{"formula": "Rh3Te4", "sg": "C2/m", "case": "r2SCAN structure, axes b < c < a", "xc": "hybrid DFT (HSE06)", "ρ·λ (constant-MFP model, with ρ taken as 3/Tr σ) [×10⁻¹⁶ Ω m²]": 22.3}
{"formula": "Al13Ba7", "sg": "P-3m1, No. 164", "case": "DFT-r2SCAN optimised crystal structure", "xc": "DFT-PBEsol", "ρ₀λ product along a (constant mean free path approximation) [×10⁻¹⁶ Ω m²]": 23.6, "ρλ along the c axis at constant λ [×10⁻¹⁶ Ω m²]": 65.8, "ρ·λ (constant-MFP model, with ρ taken as 3/Tr σ) [×10⁻¹⁶ Ω m²]": 30.0}
{"formula": "InPd2La2", "sg": "P4/mbm, No. 127", "case": "DFT-r2SCAN optimised crystal structure", "xc": "DFT-PBEsol", "ρ₀λ product along a (constant mean free path approximation) [×10⁻¹⁶ Ω m²]": 18.9, "ρλ along the c axis at constant λ [×10⁻¹⁶ Ω m²]": 17.6, "ρ·λ (constant-MFP model, with ρ taken as 3/Tr σ) [×10⁻¹⁶ Ω m²]": 18.4}
{"formula": "CdPt5P", "sg": "P4/mmm, No. 123", "case": "DFT-r2SCAN optimised crystal structure", "xc": "DFT (r2SCAN)", "ρ₀λ product along a (constant mean free path approximation) [×10⁻¹⁶ Ω m²]": 15.7, "ρλ along the c axis at constant λ [×10⁻¹⁶ Ω m²]": 15.3, "ρ·λ (constant-MFP model, with ρ taken as 3/Tr σ) [×10⁻¹⁶ Ω m²]": 15.5}
{"formula": "Pb3Na", "sg": "Pm-3m, No. 221", "case": "DFT-r2SCAN optimised crystal structure", "xc": "DFT-PBEsol", "ρλ at constant λ [×10⁻¹⁶ Ω m²]": 10.2}
{"formula": "TaRhGe", "sg": "Pnma", "case": "r2SCAN structure, axes b < a < c", "xc": "DFT-PBEsol", "ρ₀λ product along a (constant mean free path approximation) [×10⁻¹⁶ Ω m²]": 60.2, "b-axis ρ₀λ figure of merit in the constant-mean-free-path approximation [×10⁻¹⁶ Ω m²]": 48.7, "ρλ along the c axis at constant λ [×10⁻¹⁶ Ω m²]": 69.5, "ρ·λ (constant-MFP model, with ρ taken as 3/Tr σ) [×10⁻¹⁶ Ω m²]": 58.2}
{"formula": "PbPd2La2", "sg": "P4/mbm, No. 127", "case": "DFT-r2SCAN optimised crystal structure", "xc": "hybrid DFT (HSE06)", "ρ₀λ product along a (constant mean free path approximation) [×10⁻¹⁶ Ω m²]": 22.9, "ρλ along the c axis at constant λ [×10⁻¹⁶ Ω m²]": 17.6, "ρ·λ (constant-MFP model, with ρ taken as 3/Tr σ) [×10⁻¹⁶ Ω m²]": 20.8}
{"formula": "Au5Rb", "sg": "P6/mmm, No. 191", "case": "DFT-r2SCAN optimised crystal structure", "xc": "r²SCAN+SOC", "ρ₀λ product along a (constant mean free path approximation) [×10⁻¹⁶ Ω m²]": 23.4, "ρλ along the c axis at constant λ [×10⁻¹⁶ Ω m²]": 15.4, "ρ·λ (constant-MFP model, with ρ taken as 3/Tr σ) [×10⁻¹⁶ Ω m²]": 20.0}
{"formula": "SrPdSn3", "sg": "I4mm", "case": "r2SCAN structure", "xc": "r²SCAN+SOC", "ρ₀λ product along a (constant mean free path approximation) [×10⁻¹⁶ Ω m²]": 18.5, "ρλ along the c axis at constant λ [×10⁻¹⁶ Ω m²]": 25.0, "ρ·λ (constant-MFP model, with ρ taken as 3/Tr σ) [×10⁻¹⁶ Ω m²]": 20.3}
{"formula": "BiZr", "sg": "Cmcm, No. 63", "case": "structure optimized with r2SCAN, axes chosen so that c > b > a", "xc": "hybrid DFT (HSE06)", "ρ₀λ product along a (constant mean free path approximation) [×10⁻¹⁶ Ω m²]": 31.4, "b-axis ρ₀λ figure of merit in the constant-mean-free-path approximation [×10⁻¹⁶ Ω m²]": 41.4, "ρλ along the c axis at constant λ [×10⁻¹⁶ Ω m²]": 24.9, "ρ·λ (constant-MFP model, with ρ taken as 3/Tr σ) [×10⁻¹⁶ Ω m²]": 31.2}
{"formula": "LaAu2", "sg": "P6/mmm", "case": "r2SCAN structure", "xc": "DFT-PBEsol", "remark": "the lattice has imaginary phonons at 295 K in one or more functionals", "ρ₀λ product along a (constant mean free path approximation) [×10⁻¹⁶ Ω m²]": 10.8, "ρλ along the c axis at constant λ [×10⁻¹⁶ Ω m²]": 16.5, "ρ·λ (constant-MFP model, with ρ taken as 3/Tr σ) [×10⁻¹⁶ Ω m²]": 12.2}
{"formula": "Ti2Cd", "sg": "I4/mmm", "case": "r2SCAN structure", "xc": "DFT (r2SCAN)", "ρ₀λ product along a (constant mean free path approximation) [×10⁻¹⁶ Ω m²]": 16.4, "ρλ along the c axis at constant λ [×10⁻¹⁶ Ω m²]": 30.4, "ρ·λ (constant-MFP model, with ρ taken as 3/Tr σ) [×10⁻¹⁶ Ω m²]": 19.4}
{"formula": "Cu2LuSi2", "sg": "I4/mmm, No. 139", "case": "DFT-r2SCAN optimised crystal structure", "xc": "DFT-PBEsol", "ρ₀λ product along a (constant mean free path approximation) [×10⁻¹⁶ Ω m²]": 17.5, "ρλ along the c axis at constant λ [×10⁻¹⁶ Ω m²]": 16.3, "ρ·λ (constant-MFP model, with ρ taken as 3/Tr σ) [×10⁻¹⁶ Ω m²]": 17.1}
{"formula": "rammelsbergite (NiAs2)", "sg": "Pnnm", "case": "r2SCAN structure, axes c < a < b", "xc": "r²SCAN+SOC", "ρ₀λ product along a (constant mean free path approximation) [×10⁻¹⁶ Ω m²]": 18.7, "b-axis ρ₀λ figure of merit in the constant-mean-free-path approximation [×10⁻¹⁶ Ω m²]": 18.1, "ρλ along the c axis at constant λ [×10⁻¹⁶ Ω m²]": 14.5, "ρ·λ (constant-MFP model, with ρ taken as 3/Tr σ) [×10⁻¹⁶ Ω m²]": 16.9}
{"formula": "Rh3Pb2Se2", "sg": "R-3m", "case": "r2SCAN structure", "xc": "LAK", "ρ₀λ product along a (constant mean free path approximation) [×10⁻¹⁶ Ω m²]": 26.2, "ρλ along the c axis at constant λ [×10⁻¹⁶ Ω m²]": 34.0, "ρ·λ (constant-MFP model, with ρ taken as 3/Tr σ) [×10⁻¹⁶ Ω m²]": 28.3}
{"formula": "D022 NbAl3", "case": "DFT-r2SCAN optimised crystal structure", "xc": "r²SCAN+SOC", "ρ₀λ product along a (constant mean free path approximation) [×10⁻¹⁶ Ω m²]": 90.0, "ρλ along the c axis at constant λ [×10⁻¹⁶ Ω m²]": 70.0, "ρ·λ (constant-MFP model, with ρ taken as 3/Tr σ) [×10⁻¹⁶ Ω m²]": 82.2}
{"formula": "LaRhSn", "sg": "P-62m", "case": "r2SCAN structure", "xc": "LAK", "ρ₀λ product along a (constant mean free path approximation) [×10⁻¹⁶ Ω m²]": 22.1, "ρλ along the c axis at constant λ [×10⁻¹⁶ Ω m²]": 17.8, "ρ·λ (constant-MFP model, with ρ taken as 3/Tr σ) [×10⁻¹⁶ Ω m²]": 20.5}
{"formula": "Ni5La2C3", "sg": "P4/mbm, No. 127", "case": "DFT-r2SCAN optimised crystal structure", "xc": "hybrid DFT (HSE06)", "ρ₀λ product along a (constant mean free path approximation) [×10⁻¹⁶ Ω m²]": 78.5, "ρλ along the c axis at constant λ [×10⁻¹⁶ Ω m²]": 67.6, "ρ·λ (constant-MFP model, with ρ taken as 3/Tr σ) [×10⁻¹⁶ Ω m²]": 74.5}
{"formula": "Sn3Au3K", "sg": "Pmmn, No. 59", "case": "structure optimized with r2SCAN, axes chosen so that c > b > a", "xc": "DFT-PBEsol", "ρ₀λ product along a (constant mean free path approximation) [×10⁻¹⁶ Ω m²]": 18.3, "b-axis ρ₀λ figure of merit in the constant-mean-free-path approximation [×10⁻¹⁶ Ω m²]": 27.1, "ρλ along the c axis at constant λ [×10⁻¹⁶ Ω m²]": 18.5, "ρ·λ (constant-MFP model, with ρ taken as 3/Tr σ) [×10⁻¹⁶ Ω m²]": 20.6}
{"formula": "C40 NbSi2", "sg": "P6222, No. 180", "xc": "hybrid DFT (HSE06)", "remark": "not checked against measurements", "ρ₀λ product along a (constant mean free path approximation) [×10⁻¹⁶ Ω m²]": 20.2, "ρλ along the c axis at constant λ [×10⁻¹⁶ Ω m²]": 20.7, "directionally averaged resistivity–mean free path product, constant-λ approximation [×10⁻¹⁶ Ω m²]": 20.4}
{"formula": "Au2Nb", "sg": "P6/mmm, No. 191", "case": "DFT-r2SCAN optimised crystal structure", "xc": "DFT-PBEsol", "remark": "the lattice has imaginary phonons at 295 K in one or more functionals", "ρ₀λ product along a (constant mean free path approximation) [×10⁻¹⁶ Ω m²]": 29.6, "ρλ along the c axis at constant λ [×10⁻¹⁶ Ω m²]": 9.17, "ρ·λ (constant-MFP model, with ρ taken as 3/Tr σ) [×10⁻¹⁶ Ω m²]": 17.0}
{"formula": "Cu2SrGe2", "sg": "I4/mmm, No. 139", "case": "DFT-r2SCAN optimised crystal structure", "xc": "DFT (r2SCAN)", "ρ₀λ product along a (constant mean free path approximation) [×10⁻¹⁶ Ω m²]": 14.8, "ρλ along the c axis at constant λ [×10⁻¹⁶ Ω m²]": 10.5, "ρ·λ (constant-MFP model, with ρ taken as 3/Tr σ) [×10⁻¹⁶ Ω m²]": 13.0}
{"formula": "Pt2Ca5", "sg": "C2/c, No. 15", "case": "crystal structure from r²SCAN, cell edges b, c, a in order of increasing length", "xc": "LAK", "ρ·λ (constant-MFP model, with ρ taken as 3/Tr σ) [×10⁻¹⁶ Ω m²]": 27.9}
{"formula": "LaRuSi2", "sg": "P21/m", "case": "r2SCAN structure, axes b < a < c", "xc": "DFT (r2SCAN)", "ρ·λ (constant-MFP model, with ρ taken as 3/Tr σ) [×10⁻¹⁶ Ω m²]": 20.7}